DFT results

transition-state theory on HSE06-D3(BJ)//r2SCAN+rVV10 predicts that the reaction [C4H9O3P]H* + MoO2Cl2 → [C4H9O3P]MoO2Cl* + HCl at a full inhibitor layer of butylphosphonic acid (bound by BuPO3H2 + OH* → PC4H10O3* + H2O; 3.4 per nm²) on amorphous SiO2 with 4.1 OH per 100 Å² of surface (lateral cell area 1.45 nm², under 10 Pa of gas) (remark: not checked against measurements; a chelated product may be lower; one patch of a glass that a learned potential made; the slab has a lower form; with estimated vibrations) has a log10(k_−1/s⁻¹) for the reverse step at 400 °C of 12.1.

PBEsol on HSE06 geometries gives an oxygen vacancy adjacent to titanium replacing hafnium (V_O–Ti_Hf) in monoclinic hafnium dioxide (charge 0, spin 1, on the O site with 3 Hf at a mean 2.08 Å, about C1 symmetry, nucleus: Ti with 6 O at 2.04 to 2.26 Å, part of the defect and with the most spin) (remark: transition-metal guests' couplings missed their lab check; much of the isotropic part may be the PAW potential's error; the orbital term is left out, and may be large) an isotropic part of the ⁴⁷Ti hyperfine tensor of 6.43 MHz.

hybrid DFT (HSE06) predicts that interstitial O in non-crystalline In-Ga oxide of metal ratio In:Ga = 1:5 (O_a–O_b peroxo species when q = 0, r(O_a–Ga) = 1.97, 2.01 Å, r(O_b–Ga) = 1.95 Å, r(O_b–In) = 2.23 Å) (remark: a learned potential made the glass; not checked against measurements, and a related check on crystals missed; one site in one model) has a (0/-2) defect level above the top of the valence band of 2.13 eV.

r2SCAN on r2SCAN+rVV10 geometries predicts that an N atom (in N2; bonded to N, and to Mo of the surface) of reacted N2O (split into N2 (on Mo) and O (on Mo)) on Mo(110)-(2×1) with 0.5 ML of O in threefold hollow sites (adsorbate coverage of 0.89 per nm²) (remark: other products may be lower) has a Bader atomic charge q(N) in the electronic ground state of -0.52 e, a Bader charge of N with the core hole (hole charge included) of -0.86 e and a Bader electrons gained by the adsorbate upon core-hole creation (overestimates the charge transfer) of 0.95.

optB88-vdW//rev-vdW-DF2 predicts that Al(CH3CH(CH2)CH3)2(Me-amd)(ad) → Al(CH3CH(CH2)CH3)(Me-amd)(ad) + CH3CH(CH2)CH3(ad) (Al3Sc(111) slab, Al/Sc termination) (Me-amd: N,N'-dimethylacetamidinate) (remark: this method puts whole depositions too far uphill) has a ΔE_rxn (species adsorbed separately) of -0.25 eV.

r2SCAN+rVV10 predicts that the ligand transfer F* + AlCl(CH3)2 → Cl* + AlF(CH3)2, which hands Cl to the added Hf atom (originally bonded to 6 F) on (100) HfF4 with one additional HfF4 unit (simulation cell with a 1.52 nm² cross-section parallel to the surface) (remark: not checked against measurements) has an adsorption energy E_ads prior to reaction, with negative values for exothermic adsorption of -1.71 eV, a net reaction energy including product desorption, relative to the separated reactants of 0.04 eV, a reaction energy with products still adsorbed, relative to the separated reactants of -1.94 eV and an E_des of the gaseous product of 1.98 eV.

one-shot HSE06 on r2SCAN+rVV10 orbitals and geometries predicts that a free-standing Hf0.5Zr0.5O2 slab (parent phase: monoclinic P21/c, orientation: (-111), cation layers: 3) (Hf and Zr planes interleaved one by one, at the film's relaxed in-plane lattice constants, as-cut reference areas, both faces bare) (remark: not checked against measurements; the k-mesh can miss a band edge) has an ionisation energy I (mean of top and bottom faces) of 7.67 eV, an electron affinity E_vac − E_C (avg. of both sides) of 2.33 eV and a theoretical bandgap (counting any surface states) of 5.3 eV.

B2GP-PLYP-D3(BJ)//ωB97X-D3(BJ) predicts that gaseous Si(OH) (name: hydroxosilicon) (remark: not checked against measurements) has an ionisation energy (vertical) of 6.97 eV, an IP_ad of 6.59 eV, a vertical electron affinity of 0.23 eV, an electron affinity (adiabatic) of 0.34 eV and an anion vertical detachment energy of 0.45 eV.

r2SCAN+rVV10 gives Ta(NMe2)5 adsorbed on amorphous Si3N4 with 4.3 NH2 and 4.3 NH per nm² (molecular adsorbate, areal density 0.86 nm⁻²) (remark: not checked against measurements; one small patch, and a learned potential made the glass; the surface is metastable, as it has a lower form) an adsorption energy (negative if bound) of -1.05 eV.

TASK on r2SCAN geometries predicts that Mg-doped ZnO (P63mc, 6.25% of Zn sites substituted, 2.6×10²¹ cm⁻³) (regularly spaced neutral dopants, constrained to the pristine r2SCAN cell, no SO coupling) (remark: the same calculation in HSE06 missed its lab check) has a theoretical Δ(E_C − E_V) on doping for the host-like band edges of 0.163 eV.

LAK on r2SCAN geometries gives a Zn atom (bonded to 4 O; 3.95 Å from the defect) at an O vacancy (charge 0; the missing O was bonded to 2 Ga and 1 Zn; nearest metals Ga at 1.3 Å, Ga at 1.7 Å, Zn at 2.3 Å, Ga at 3.1 Å and Zn at 3.1 Å) in a-InGaZnO (In:Ga:Zn = 1:3:6) (remark: such values missed their lab check; a learned potential made the glass) a nuclear quadrupole coupling constant C_Q of ⁶⁷Zn of 20.9 MHz.

DFT (r2SCAN) gives an oxygen self-interstitial adjacent to tin replacing indium (O_i–Sn_In) in monoclinic InGaZnO4 (indium gallium zinc oxide) in #10 (Ga and Zn ordered in rows, charge +1, C1 symmetry, local vibrational mode: the only one, mainly a stretch of O-O) (remark: its lab check passed, but had no case like this; the structure may be metastable in r2SCAN) a ν_harm(¹⁸O) − ν_harm(¹⁶O) for isotopic substitution of the defect O of -25.2 1/cm and an isotopic shift in harmonic frequency on substituting ¹⁸O for ¹⁶O at a site 1.44 Å from the defect's O of -30.5 1/cm.